First-principles data

ωB97M-V/SMD//B3LYP-D4 run on the third transition state in the aqueous cleavage of the P-O bond of PO(OH)2-OSi(OH)3 (a cluster model of phosphosilicate glass) by water, 3 further explicit waters, in pure water, associative path; at this point: P-O breaks and H transfer finished: Wiberg bond order (WBO) of the phosphorus–oxygen bond to the leaving group = 0.25, central P atomic charge (IAO) = 2.25 e, partial charge on the leaving oxygen from intrinsic atomic orbital analysis = -1.06 e
ωB97M-V/SMD//B3LYP-D4 run on first intermediate in the aqueous cleavage of the P-O bond of PO(OH)2-OSi(OH)3 (a cluster model of phosphosilicate glass) by HF with H3O⁺, 3 further explicit waters, etchant at 1 mol/L, its parts already together, associative path; at this point: adduct finished: Wiberg bond order (WBO) of the phosphorus–oxygen bond to the leaving group = 0.64, central P atomic charge (IAO) = 2.28 e, partial charge on the leaving oxygen from intrinsic atomic orbital analysis = -1.00 e, Wiberg index of the P–F bond just formed = 0.49
ωB97M-V/SMD//B3LYP-D4 run on transition state in the aqueous cleavage of the P-O bond of [P(O)(OH)2-OP(O)2(OH)]⁻ by water, 3 further explicit waters, in pure water, direct path with no adduct; at this point: P-O forms and P-O breaks finished: Wiberg bond order (WBO) of the phosphorus–oxygen bond to the leaving group = 0.12, central P atomic charge (IAO) = 2.16 e, partial charge on the leaving oxygen from intrinsic atomic orbital analysis = -1.02 e, P-O Wiberg bond order (forming bond) = 0.09
ωB97M-V/SMD//B3LYP-D4 run on the first intermediate in the aqueous cleavage of the P-O bond of PO(OH)2-OPO(OH)2 (a cluster model of phosphosilicate glass) by HF2⁻, 3 further explicit waters, etchant at 1 mol/L, associative path; at this point: adduct finished: Wiberg bond order (WBO) of the phosphorus–oxygen bond to the leaving group = 0.47, central P atomic charge (IAO) = 2.24 e, partial charge on the leaving oxygen from intrinsic atomic orbital analysis = -0.98 e, Wiberg index of the P–F bond just formed = 0.49
ωB97M-V/SMD//B3LYP-D4 run on the first transition state in the aqueous cleavage of the P-O bond of [PH(O)2-OPH(O)2]²⁻ by water, 3 further explicit waters, in pure water, associative path; at this point: P-O forms and 2 H transfers (remark: continuum solvation is poor at so high a charge) finished: Wiberg bond order (WBO) of the phosphorus–oxygen bond to the leaving group = 0.60, central P atomic charge (IAO) = 1.93 e, partial charge on the leaving oxygen from intrinsic atomic orbital analysis = -0.98 e, P-O Wiberg bond order (forming bond) = 0.25
ωB97M-V/SMD//B3LYP-D4 run on second intermediate in the aqueous cleavage of the P-O bond of PH(O)(OCH2CH3)-OCH2CH3 by acid hydrolysis with H3O⁺, 3 further explicit waters, etchant at 1 mol/L, associative path; at this point: adduct finished: Wiberg bond order (WBO) of the phosphorus–oxygen bond to the leaving group = 0.53, central P atomic charge (IAO) = 1.94 e, partial charge on the leaving oxygen from intrinsic atomic orbital analysis = -0.69 e
ωB97M-V/SMD//B3LYP-D4 run on second transition state in the aqueous cleavage of the P-O bond of PO(OH)2-OSi(OH)3 (a cluster model of phosphosilicate glass) by F⁻, 3 further explicit waters, etchant at 1 mol/L, associative path; at this point: P-O breaks and H transfer finished: Wiberg bond order (WBO) of the phosphorus–oxygen bond to the leaving group = 0.25, central P atomic charge (IAO) = 2.26 e, partial charge on the leaving oxygen from intrinsic atomic orbital analysis = -1.06 e
ωB97M-V/SMD//B3LYP-D4 run on intermediate in the aqueous cleavage of the P-O bond of PO(OH)2-OSi(OH)3 (a cluster model of phosphosilicate glass) by water (helped by H3PO4), 3 further explicit waters, etchant at 1 mol/L, associative path; at this point: adduct finished: Wiberg bond order (WBO) of the phosphorus–oxygen bond to the leaving group = 0.54, central P atomic charge (IAO) = 2.22 e, partial charge on the leaving oxygen from intrinsic atomic orbital analysis = -0.98 e